* CaCuO2 (calcium copper oxide) (P4/mmm, tetragonal), at T = 300 K: r2SCAN frequency ω at which the normalized cumulative κL of 100 nm grains reaches 50% 158 cm^-1, frequency ω at which the normalized cumulative κL of 100 nm grains reaches 90% 308 cm^-1
* pyrochlore cadmium pyroantimonate, at T = 300 K: r2SCAN frequency ω at which the normalized cumulative κL of 100 nm grains reaches 50% 91 cm^-1, frequency ω at which the normalized cumulative κL of 100 nm grains reaches 90% 312 cm^-1
* PdSiF6 (R-3), at 600 K: r2SCAN frequency ω at which the normalized cumulative κL of 100 nm grains reaches 50% 57 cm^-1, frequency ω at which the normalized cumulative κL of 100 nm grains reaches 90% 168 cm^-1
* Y3Au3Sb4 (yttrium gold antimonide) (I-43d, cubic), at T = 600 K: r2SCAN frequency ω at which the normalized cumulative κL of 100 nm grains reaches 50% 29 cm^-1, frequency ω at which the normalized cumulative κL of 100 nm grains reaches 90% 72 cm^-1
* melilite-type dibarium magnesium disilicate, at T = 300 K: r2SCAN frequency ω at which the normalized cumulative κL of 100 nm grains reaches 50% 61 cm^-1, frequency ω at which the normalized cumulative κL of 100 nm grains reaches 90% 376 cm^-1
* LaSi3N5 (P212121, orthorhombic), at T = 600 K: r2SCAN frequency ω at which the normalized cumulative κL of 100 nm grains reaches 50% 82 cm^-1, frequency ω at which the normalized cumulative κL of 100 nm grains reaches 90% 473 cm^-1
* MnCr(PO4)2 (P21/m, monoclinic), at T = 600 K: r2SCAN+U frequency ω at which the normalized cumulative κL of 100 nm grains reaches 50% 91 cm^-1, frequency ω at which the normalized cumulative κL of 100 nm grains reaches 90% 236 cm^-1
* Ca4AsNSe (I4mm), at 300 K: r2SCAN frequency ω at which the normalized cumulative κL of 100 nm grains reaches 50% 73 cm^-1, frequency ω at which the normalized cumulative κL of 100 nm grains reaches 90% 450 cm^-1
* SrSi(BO3)2 (R-3, rhombohedral), at T = 600 K: r2SCAN frequency ω at which the normalized cumulative κL of 100 nm grains reaches 50% 146 cm^-1, frequency ω at which the normalized cumulative κL of 100 nm grains reaches 90% 524 cm^-1
* rubidium lanthanum tungstate (C2/m, monoclinic), at T = 300 K: r2SCAN frequency ω at which the normalized cumulative κL of 100 nm grains reaches 50% 51 cm^-1, frequency ω at which the normalized cumulative κL of 100 nm grains reaches 90% 249 cm^-1
* Ba3CaMo2O9 (barium calcium molybdenum oxide) (C2, monoclinic), at T = 300 K: r2SCAN+U frequency ω at which the normalized cumulative κL of 100 nm grains reaches 50% 68 cm^-1, frequency ω at which the normalized cumulative κL of 100 nm grains reaches 90% 288 cm^-1
* RbDyS2 (R-3m), at 600 K: r2SCAN+rVV10 frequency ω at which the normalized cumulative κL of 100 nm grains reaches 50% 61 cm^-1, frequency ω at which the normalized cumulative κL of 100 nm grains reaches 90% 116 cm^-1